Relaxed structures from a DFT study of interstitial H near the interface of amorphous ZrO2 on amorphous Al2O3

They can include metastable forms and reference structures, such as a clean host or a free molecule. Learned potentials proposed many of the starting structures, and made any amorphous part.

A periodic cell (Al52HO158Zr40, charge +2, net moment 1 μB), relaxed in r2SCAN:
251
Lattice="11 0 0 0 11 0 0 0 23.5601" pbc="T T T"
Al 3.346 7.11 0.024
O 0.768 4.489 0.092
Zr 0.081 6.54 0.11
Zr 1.18 9.455 0.339
Zr 4.665 2.221 0.424
O 9.691 3.062 0.437
O 2.385 0.155 0.534
O 3.772 5.385 0.518
O 7.198 7.177 0.531
Zr 4.526 9.959 0.974
Zr 8.152 2.029 1.081
O 10.128 8.242 1.058
Zr 8.097 8.83 1.099
O 1.696 7.566 1.199
O 8.483 0.067 1.431
O 4.443 7.734 1.362
O 7.55 4.827 1.547
O 0.886 1.899 1.637
O 6.337 9.713 1.735
Zr 5.401 5.718 1.847
O 4.555 1.029 1.995
O 5.055 3.635 1.983
Zr 0.077 3.786 2.129
O 10.343 5.816 2.07
O 0.796 9.805 2.336
O 3.379 9.865 2.63
Zr 2.051 0.537 2.749
O 7.14 1.785 2.868
O 1.686 4.253 3.048
Zr 10.836 7.908 3.022
Zr 3.159 7.899 3.189
O 8.533 9 3.151
O 6.779 6.674 3.275
Zr 7.403 10.775 3.327
Zr 8.332 5.288 3.382
O 4.094 6.093 3.377
O 9.471 3.454 3.452
Zr 5.144 2.401 3.651
O 1.506 6.924 3.709
O 3.27 1.548 4.083
O 6.961 3.999 4.277
O 9.454 6.884 4.295
O 0.933 0.725 4.462
O 6.206 9.659 4.539
O 8.876 0.488 4.58
Zr 2.6 5.092 4.606
O 4.357 3.91 4.705
O 0.126 8.866 4.84
Zr 7.465 7.932 4.866
Zr 8.286 2.464 5.076
O 3.559 8.412 5.086
O 6.318 1.595 5.287
Zr 10.518 10.649 5.524
O 1.786 3.45 5.618
O 7.443 6.061 5.783
O 8.894 8.99 5.949
Zr 2.314 1.452 5.965
Zr 5.754 4.775 5.997
O 1.366 6.003 6.096
Zr 10.542 7.232 6.193
Zr 4.77 9.485 6.212
O 4.109 0.451 6.335
O 10.051 2.167 6.296
O 9.989 5.205 6.312
O 3.986 5.906 6.41
O 7.588 3.471 6.749
O 6.487 8.393 6.676
O 1.322 10.858 6.786
Zr 0.586 4.131 7.107
O 4.776 3.294 7.226
Zr 5.741 1.467 7.423
O 0.927 8.151 7.434
O 7.814 0.808 7.547
Zr 2.688 6.933 7.597
Zr 7.854 9.69 7.632
O 9.959 10.52 7.583
Zr 8.36 5.21 7.655
O 1.52 2.355 7.897
O 9.296 7.203 7.88
O 3.668 8.778 7.936
O 6.289 5.371 8.003
O 5.826 10.406 7.99
Zr 9.579 1.633 8.224
O 9.923 3.785 8.474
O 1.453 5.424 8.48
Zr 0.788 9.909 8.5
O 3.976 1.026 8.944
Zr 4.997 4.243 9.046
O 6.16 2.483 9.236
O 3.927 6.163 9.441
O 0.042 0.752 9.53
O 8.413 9.325 9.526
Zr 4.316 10.034 9.546
O 8.455 5.55 9.71
Zr 2.216 1.798 9.778
O 3.138 3.704 9.783
O 2.206 10.443 9.892
Zr 9.419 7.391 9.991
O 1.934 7.525 10.024
O 8.944 2.127 10.125
O 5.849 8.502 10.141
O 0.051 8.694 10.102
Zr 2.002 5.351 10.435
O 0.786 3.698 10.638
Zr 9.565 4.023 10.649
O 5.754 10.94 10.808
Zr 5.589 1.913 11.104
O 5.529 4.132 11.091
O 10.658 6.048 11.094
Zr 4.687 7.17 11.081
Zr 7.29 9.663 11.24
O 3.65 8.903 11.344
Zr 10.187 0.869 11.474
O 3.675 1.698 11.464
Zr 1.543 8.982 11.638
O 8.466 7.899 11.666
O 1.276 1.446 11.78
O 8.209 0.364 11.96
O 3.151 6.093 12.081
O 8.258 4.42 12.203
O 6.258 6.53 12.242
O 10.173 2.737 12.294
Al 6.545 4.771 12.327
O 10.947 10.117 12.308
Al 0.887 3.185 12.377
Al 2.738 1.251 12.92
O 6.468 2.164 12.925
Al 10.772 6.284 12.886
O 1.1 7.494 13.029
O 0.718 4.811 13.19
Al 7.584 7.364 13.179
O 6.926 9.106 13.19
O 2.133 10.462 13.375
Al 8.116 1.371 13.534
O 2.234 2.926 13.546
O 9.122 6.318 13.699
O 4.257 0.649 13.794
Al 2.748 6.629 13.777
O 9.824 0.753 13.856
O 6.632 4.619 14.089
O 3.566 8.213 14.13
Al 0.327 10.691 14.069
Al 8.42 4.556 14.18
Al 5.614 1.563 14.386
Al 3.598 10.03 14.429
O 8.649 2.824 14.495
O 4.393 5.873 14.584
O 7.015 0.495 14.714
Al 1.548 4.105 14.837
O 6.789 7.309 14.924
Al 6.855 9.727 14.855
O 0.88 1.203 15.057
Al 10.241 2.13 15.086
O 1.975 5.85 15.229
Al 4.92 7.537 15.165
Al 5.385 4.626 15.311
O 10.832 9.642 15.395
O 10.844 3.846 15.461
O 5.19 9.497 15.456
O 5.197 2.819 15.569
O 8.236 9.184 15.816
O 3.084 10.813 15.941
O 8.45 5.218 15.974
Al 8.217 7.313 16.098
Al 2.205 1.346 16.214
O 2.399 3.201 16.16
O 9.994 7.085 16.384
O 9.665 1.208 16.488
Al 9.348 10.41 16.532
Al 10.266 5.195 16.602
Al 0.079 8.45 16.68
O 4.317 7.324 16.827
Al 2.305 6.258 16.974
O 5.862 4.904 17.051
Al 4.366 10.294 17.163
Al 5.508 2.389 17.327
O 1.648 7.918 17.324
O 5.324 0.714 17.484
O 7.248 2.847 17.505
Al 7.65 4.652 17.492
O 0.752 5.498 17.514
Al 8.508 1.651 17.702
O 7.367 7.153 17.679
O 10.36 9.686 17.814
O 8.038 10.968 17.799
O 2.507 1.546 17.919
Al 2.549 3.39 17.948
Al 5.611 7.591 17.983
O 9.609 4.367 18.096
O 3.214 5.168 18.067
O 5.55 9.313 18.192
O 2.994 10.063 18.369
O 4.425 3.153 18.589
Al 4.922 4.96 18.627
Al 2.152 8.651 18.858
Al 6.901 10.21 18.87
O 1.19 3.537 19.122
Al 0.172 5.037 19.187
O 7.629 5.091 19.242
O 9.124 2.052 19.274
Al 2.697 0.495 19.415
O 5.323 6.558 19.358
Al 8.03 6.942 19.44
Al 10.711 10.379 19.402
O 9.758 6.841 19.64
O 0.871 0.632 19.711
O 7.706 8.846 19.702
Al 8.84 3.826 19.753
O 0.703 8.989 19.832
O 1.143 6.228 20.145
O 3.075 7.897 20.13
O 6.713 0.406 20.267
Al 1.026 2.297 20.363
O 2.776 1.973 20.464
O 5.394 4.396 20.452
Al 8.273 1.26 20.638
Al 4.006 3.188 20.559
Al 0.03 7.544 20.573
O 9.487 10.83 20.598
O 10.286 4.221 20.704
O 3.749 10.608 20.734
Al 2.72 6.287 20.956
O 7.906 2.996 21.089
Al 5.744 6.047 21.167
O 7.288 6.929 21.168
O 3.012 4.508 21.31
Al 3.987 8.851 21.341
Al 5.257 0.272 21.401
Al 7.256 8.663 21.395
O 5.091 2.204 21.6
O 5.676 9.344 21.673
Al 6.415 3.432 21.834
O 4.354 6.931 21.914
O 0.466 2.38 22.064
O 0.062 8.093 22.277
Al 9.576 10.544 22.32
O 8.341 0.901 22.535
Al 10.393 3.844 22.496
O 6.407 5.032 22.607
O 1.983 6.345 22.615
O 8.376 9.292 22.621
H 7.523 0.437 22.779
O 9.458 5.478 22.901
O 3.154 8.915 23.007
Al 2.523 4.527 23.078
O 0.057 10.96 23.097
O 5.218 0.332 23.192
O 2.79 2.756 23.425
Al 1.302 1.527 23.463
O 6.644 2.642 23.521
Al 7.805 5.638 23.505

A periodic cell (Al52HO158Zr40, net moment 1 μB), relaxed in r2SCAN:
251
Lattice="11 0 0 0 11 0 0 0 23.5601" pbc="T T T"
O 6.774 2.519 0.002
Al 7.804 5.652 0.048
O 0.767 4.498 0.099
Zr 0.068 6.557 0.149
Al 3.34 7.115 0.084
Zr 4.698 2.2 0.438
O 9.67 3.077 0.375
Zr 1.133 9.445 0.366
O 7.235 7.238 0.547
O 2.325 0.12 0.557
O 3.777 5.386 0.55
O 10.13 8.3 1.035
Zr 8.065 8.953 1.049
Zr 4.501 9.956 1.059
O 1.715 7.545 1.252
O 8.547 0.149 1.409
Zr 8.251 2.099 1.404
O 4.428 7.742 1.43
O 0.874 1.926 1.621
O 7.446 4.85 1.621
O 6.351 9.817 1.769
Zr 5.367 5.713 1.941
O 4.373 1.028 1.99
O 5.007 3.604 2
Zr 0.024 3.81 2.042
O 10.295 5.864 2.108
O 0.761 9.786 2.381
O 3.326 9.844 2.7
Zr 2.035 0.553 2.754
O 6.903 1.609 2.882
O 9.278 3.274 3.092
O 1.57 4.281 3.089
Zr 10.633 8.003 3.059
O 8.519 8.942 3.088
Zr 2.983 7.9 3.241
O 3.925 6.096 3.388
O 6.652 6.658 3.372
Zr 8.296 5.248 3.531
Zr 7.406 10.692 3.544
Zr 5.088 2.372 3.67
O 1.263 7.028 3.89
O 3.231 1.55 4.108
O 9.04 0.723 4.186
O 6.754 3.914 4.227
O 0.923 0.729 4.449
O 9.366 6.933 4.406
O 5.987 9.504 4.452
Zr 2.57 5.015 4.623
O 4.27 3.881 4.751
Zr 7.41 7.887 4.88
Zr 8.241 2.52 4.993
O 10.857 8.943 4.963
O 3.388 8.38 5.154
O 6.345 1.488 5.325
Zr 10.355 10.837 5.506
O 1.715 3.403 5.643
O 8.372 9.701 5.59
O 7.469 5.944 5.702
Zr 2.276 1.412 5.974
Zr 5.733 4.737 6.01
Zr 10.834 7.166 6.112
O 1.534 5.936 6.195
Zr 4.718 9.439 6.163
O 4.069 0.394 6.303
O 9.961 1.959 6.269
O 10.145 5.174 6.296
O 4.098 5.932 6.458
O 7.636 3.449 6.744
O 6.47 8.29 6.663
O 1.242 10.874 6.773
O 4.784 3.276 7.241
Zr 0.692 4.132 7.236
Zr 5.714 1.43 7.438
Zr 8.434 5.208 7.533
O 1.059 8.106 7.475
O 9.322 7.349 7.63
Zr 7.774 9.689 7.573
O 9.878 10.441 7.558
O 7.74 0.791 7.702
Zr 2.828 6.911 7.706
O 1.552 2.333 7.921
O 5.784 10.353 7.917
O 6.372 5.319 7.986
O 3.724 8.749 7.981
Zr 9.504 1.613 8.244
O 9.963 3.731 8.426
Zr 0.712 9.895 8.462
O 1.501 5.46 8.572
O 3.965 1.018 8.887
Zr 5.068 4.234 9.064
O 6.163 2.447 9.239
O 4.065 6.078 9.439
O 10.97 0.741 9.514
O 8.373 9.288 9.486
Zr 4.298 10.065 9.543
O 8.583 5.592 9.564
Zr 2.247 1.798 9.784
O 3.182 3.668 9.818
O 2.174 10.436 9.831
Zr 9.455 7.456 9.903
O 8.916 2.183 10.143
O 0.036 8.731 10.05
O 5.784 8.511 10.158
O 2.267 7.43 10.292
Zr 2.081 5.361 10.523
O 0.785 3.718 10.635
Zr 9.59 4.06 10.62
O 5.837 10.971 10.672
Zr 5.647 1.907 11.127
O 5.579 4.065 11.105
O 10.659 6.086 11.087
Zr 4.483 7.285 11.082
Zr 7.281 9.629 11.187
Zr 10.181 0.861 11.465
O 3.723 1.602 11.45
O 3.681 9.136 11.459
O 8.459 7.86 11.596
Zr 1.563 8.973 11.563
O 1.293 1.449 11.755
O 8.217 0.349 11.948
O 8.248 4.482 12.155
O 3.259 5.934 12.205
O 6.179 6.583 12.216
O 10.174 2.738 12.287
Al 6.523 4.85 12.3
O 10.949 10.115 12.298
Al 0.883 3.182 12.363
Al 2.752 1.231 12.906
Al 10.79 6.303 12.864
O 6.493 2.126 12.96
O 1.15 7.476 13.028
Al 7.568 7.364 13.119
O 0.714 4.807 13.186
O 6.973 9.114 13.168
O 2.129 10.475 13.387
Al 8.128 1.351 13.531
O 2.237 2.912 13.53
O 9.128 6.34 13.687
O 4.263 0.649 13.822
Al 2.76 6.606 13.8
O 9.836 0.749 13.856
Al 0.341 10.68 14.05
O 6.642 4.639 14.06
Al 8.428 4.566 14.132
O 3.579 8.194 14.136
Al 5.638 1.534 14.415
Al 3.596 10.017 14.412
O 8.666 2.835 14.471
O 7.046 0.47 14.732
O 4.405 5.87 14.659
Al 1.565 4.085 14.83
Al 6.881 9.695 14.843
O 6.799 7.329 14.907
O 0.889 1.2 15.062
Al 10.255 2.13 15.07
O 1.979 5.827 15.244
Al 4.934 7.535 15.176
Al 5.419 4.623 15.311
O 5.206 9.493 15.44
O 10.852 9.636 15.39
O 10.867 3.835 15.468
O 5.232 2.825 15.566
O 8.265 9.173 15.814
O 3.075 10.774 15.942
O 8.468 5.223 15.95
Al 8.243 7.301 16.066
Al 2.219 1.325 16.214
O 2.421 3.182 16.162
O 10.024 7.08 16.378
O 9.678 1.206 16.47
Al 9.371 10.406 16.521
Al 10.291 5.193 16.593
Al 0.105 8.449 16.678
O 4.33 7.349 16.845
Al 2.323 6.242 16.983
O 5.884 4.905 17.053
Al 4.385 10.277 17.138
Al 5.53 2.394 17.322
O 1.669 7.906 17.333
O 5.322 0.719 17.412
O 7.272 2.849 17.496
Al 7.671 4.663 17.474
O 0.769 5.488 17.527
Al 8.53 1.651 17.684
O 7.392 7.151 17.657
O 10.393 9.693 17.806
O 8.056 10.969 17.788
O 2.53 1.53 17.922
Al 2.579 3.373 17.956
Al 5.641 7.594 17.984
O 9.619 4.373 18.081
O 3.24 5.155 18.069
O 5.582 9.321 18.168
O 3.031 10.044 18.374
O 4.462 3.148 18.594
Al 4.953 4.961 18.643
Al 2.187 8.634 18.869
Al 6.928 10.201 18.861
O 1.208 3.524 19.132
O 9.168 2.059 19.244
Al 0.189 5.029 19.197
O 7.639 5.104 19.219
Al 2.746 0.476 19.423
O 5.348 6.568 19.359
Al 8.045 6.94 19.433
Al 10.749 10.366 19.406
O 9.776 6.844 19.639
O 0.922 0.609 19.732
Al 8.838 3.831 19.729
O 7.718 8.832 19.684
O 0.728 8.968 19.828
O 6.7 0.407 20.221
O 1.164 6.212 20.163
O 3.093 7.89 20.16
Al 1.08 2.277 20.37
O 2.832 1.969 20.456
O 5.4 4.414 20.469
Al 8.281 1.256 20.574
Al 4.047 3.194 20.599
Al 0.05 7.532 20.585
O 9.499 10.808 20.55
O 10.266 4.242 20.701
O 3.779 10.596 20.744
O 7.852 3.004 20.988
Al 2.735 6.284 20.999
Al 5.767 6.047 21.195
O 7.305 6.93 21.16
O 3.024 4.5 21.337
Al 5.297 0.238 21.432
Al 7.289 8.665 21.386
Al 4.003 8.841 21.384
O 5.133 2.22 21.657
O 5.706 9.339 21.673
Al 6.468 3.423 21.899
O 4.375 6.926 21.943
O 0.508 2.404 22.052
O 0.099 8.062 22.287
Al 9.535 10.634 22.306
O 8.415 0.988 22.361
Al 10.386 3.85 22.481
O 6.446 5.022 22.64
O 1.996 6.339 22.649
O 8.421 9.306 22.58
H 7.627 1.344 22.835
O 9.45 5.499 22.942
O 3.155 8.903 23.039
Al 2.541 4.521 23.107
O 0.055 10.959 23.065
O 5.107 0.299 23.209
O 2.817 2.744 23.436
Al 1.295 1.514 23.462

A periodic cell (Al52HO158Zr40, net moment 1 μB), relaxed in r2SCAN:
251
Lattice="11 0 0 0 11 0 0 0 23.5601" pbc="T T T"
O 0.728 4.521 0.143
Al 3.318 7.152 0.099
Zr 0.05 6.577 0.189
Zr 1.133 9.485 0.348
Zr 4.65 2.253 0.406
O 9.61 3.072 0.44
O 7.158 7.271 0.529
O 2.35 0.158 0.56
O 3.758 5.416 0.551
Zr 8.14 1.863 0.938
O 8.87 10.966 0.879
O 10.11 8.316 1.041
Zr 8.036 8.964 1.087
Zr 4.523 9.996 1.078
O 1.705 7.572 1.279
O 4.426 7.783 1.434
O 0.868 1.955 1.642
O 7.461 4.953 1.576
O 6.396 9.971 1.774
O 4.378 1.031 1.933
Zr 5.351 5.739 1.907
O 5.012 3.633 1.991
O 10.221 5.861 2.1
Zr 0.074 3.828 2.155
O 0.753 9.853 2.366
O 7.146 1.634 2.659
O 3.334 9.849 2.727
Zr 2.085 0.587 2.753
O 1.649 4.346 3.099
Zr 10.59 8.14 3.058
O 8.499 9.005 3.107
Zr 2.957 7.914 3.285
Zr 8.326 5.333 3.37
O 3.93 6.125 3.381
O 6.664 6.66 3.375
O 9.535 3.59 3.529
Zr 5.254 2.265 3.569
Zr 7.254 10.781 3.752
O 1.18 7.152 3.936
O 3.323 1.539 4.093
O 9.1 0.738 4.181
O 6.987 3.896 4.208
O 9.373 6.963 4.377
O 0.997 0.737 4.47
O 5.941 9.361 4.482
O 4.459 3.82 4.715
Zr 2.767 4.916 4.663
Zr 7.44 7.888 4.902
Zr 8.411 2.502 4.995
O 10.821 8.991 4.994
O 6.57 1.378 5.219
O 3.372 8.314 5.232
Zr 10.4 10.869 5.512
O 1.828 3.35 5.649
O 8.326 9.762 5.605
O 7.523 5.952 5.713
Zr 2.382 1.373 5.971
Zr 5.872 4.667 5.987
Zr 10.936 7.129 6.008
O 1.613 5.882 6.129
Zr 4.75 9.379 6.206
O 4.189 0.367 6.279
O 10.052 1.974 6.293
O 10.193 5.172 6.28
O 4.163 5.833 6.428
O 7.72 3.449 6.705
O 6.518 8.262 6.714
O 1.333 10.847 6.783
O 4.866 3.212 7.208
Zr 0.73 4.1 7.2
O 1.098 8.059 7.431
Zr 5.775 1.386 7.463
Zr 8.499 5.253 7.544
Zr 2.88 6.87 7.644
O 9.347 7.345 7.632
Zr 7.819 9.668 7.597
O 9.93 10.436 7.552
O 7.795 0.786 7.722
O 1.563 2.31 7.923
O 6.432 5.27 7.981
O 3.756 8.705 8.007
O 5.829 10.324 7.951
Zr 9.561 1.612 8.274
O 10.005 3.744 8.432
Zr 0.749 9.85 8.438
O 1.548 5.435 8.524
O 3.987 0.991 8.872
Zr 5.095 4.207 9.034
O 6.183 2.409 9.246
O 4.091 6.055 9.416
O 10.995 0.715 9.528
O 8.418 9.307 9.519
O 8.598 5.596 9.577
Zr 4.315 10.047 9.563
Zr 2.253 1.768 9.779
O 3.212 3.636 9.782
O 2.192 10.419 9.823
Zr 9.471 7.457 9.909
O 0.07 8.708 10.045
O 8.949 2.182 10.142
O 5.803 8.5 10.173
O 2.288 7.407 10.306
Zr 2.121 5.34 10.487
O 0.815 3.718 10.641
Zr 9.609 4.069 10.63
O 5.832 10.96 10.701
Zr 5.636 1.899 11.138
O 5.597 4.059 11.08
O 10.66 6.076 11.093
Zr 4.488 7.268 11.075
Zr 7.294 9.627 11.203
Zr 10.186 0.855 11.479
O 3.714 1.589 11.453
O 3.687 9.121 11.462
O 8.463 7.853 11.604
Zr 1.567 8.958 11.57
O 1.293 1.441 11.758
O 8.207 0.364 11.948
O 8.252 4.474 12.155
O 3.26 5.909 12.198
O 6.18 6.575 12.216
O 10.186 2.739 12.291
Al 6.527 4.843 12.291
O 10.938 10.101 12.31
Al 0.894 3.181 12.367
Al 2.74 1.224 12.915
Al 10.788 6.294 12.869
O 6.471 2.129 12.967
O 1.146 7.469 13.027
Al 7.565 7.359 13.126
O 0.706 4.8 13.204
O 6.984 9.112 13.18
O 2.111 10.469 13.4
Al 8.11 1.349 13.536
O 2.235 2.908 13.539
O 9.125 6.332 13.694
O 4.247 0.643 13.831
Al 2.753 6.594 13.796
O 9.816 0.744 13.861
O 6.63 4.637 14.055
Al 8.418 4.568 14.141
O 3.56 8.191 14.128
Al 0.317 10.671 14.072
Al 5.616 1.534 14.422
Al 3.578 10.012 14.424
O 8.649 2.835 14.468
O 7.025 0.472 14.736
O 4.389 5.871 14.65
Al 1.538 4.095 14.836
O 6.777 7.329 14.912
Al 6.858 9.699 14.852
O 0.861 1.204 15.063
Al 10.233 2.134 15.076
Al 4.909 7.538 15.172
Al 5.402 4.626 15.303
O 1.96 5.839 15.251
O 5.18 9.49 15.44
O 10.817 9.66 15.443
O 10.838 3.846 15.477
O 5.203 2.831 15.563
O 8.231 9.183 15.841
O 3.039 10.777 15.95
O 8.434 5.227 15.961
Al 8.202 7.316 16.086
Al 2.181 1.331 16.22
O 2.388 3.187 16.162
O 9.973 7.098 16.415
O 9.647 1.226 16.483
Al 10.252 5.201 16.604
Al 9.333 10.427 16.554
Al 0.041 8.475 16.743
O 4.276 7.355 16.835
Al 2.285 6.275 16.99
O 5.846 4.916 17.052
Al 4.321 10.29 17.166
Al 5.481 2.4 17.322
O 5.275 0.724 17.412
O 1.613 7.932 17.372
O 7.221 2.86 17.494
Al 7.633 4.666 17.485
O 0.727 5.517 17.533
Al 8.486 1.673 17.686
O 7.337 7.161 17.668
O 8 10.996 17.776
O 2.462 1.546 17.93
O 10.322 9.726 17.877
Al 2.515 3.391 17.953
Al 5.58 7.601 17.982
O 9.58 4.376 18.09
O 3.189 5.166 18.063
O 5.518 9.325 18.181
O 2.962 10.078 18.4
O 4.402 3.155 18.587
Al 4.895 4.966 18.626
Al 6.871 10.224 18.84
Al 2.102 8.68 18.905
O 1.153 3.559 19.131
Al 0.144 5.072 19.209
O 7.607 5.11 19.23
O 9.09 2.061 19.261
O 5.271 6.573 19.349
Al 2.639 0.513 19.44
Al 8.023 6.959 19.42
Al 10.63 10.409 19.52
O 9.752 6.842 19.646
O 0.822 0.659 19.743
Al 8.814 3.838 19.747
O 7.722 8.883 19.655
O 0.651 9.011 19.883
O 6.621 0.446 20.173
O 1.125 6.243 20.182
O 3.031 7.928 20.172
Al 0.982 2.329 20.387
O 5.357 4.421 20.449
O 2.738 2.009 20.465
Al 8.194 1.264 20.604
Al 3.973 3.217 20.58
Al 0.003 7.551 20.622
O 10.246 4.247 20.715
O 9.445 10.916 20.745
O 3.671 10.636 20.775
Al 2.697 6.32 21.012
O 7.866 3.022 21.057
O 7.252 6.966 21.11
Al 5.714 6.082 21.158
O 2.989 4.537 21.341
Al 7.251 8.696 21.347
Al 5.21 0.285 21.379
Al 3.953 8.874 21.382
O 5.066 2.229 21.606
O 5.657 9.376 21.584
Al 6.4 3.47 21.846
O 4.333 6.961 21.935
O 0.443 2.448 22.089
O 0.088 8.065 22.323
O 7.996 0.919 22.427
Al 10.346 3.889 22.526
O 6.409 5.089 22.577
O 8.36 9.252 22.564
Al 9.41 10.686 22.586
H 7.176 0.457 22.69
O 1.97 6.36 22.673
O 9.425 5.52 22.933
O 0.109 10.996 23.006
Al 2.496 4.559 23.113
O 3.142 8.937 23.052
O 5.227 0.327 23.184
O 2.767 2.784 23.426
Al 1.269 1.532 23.465
O 6.611 2.731 23.529
Al 7.761 5.723 23.526
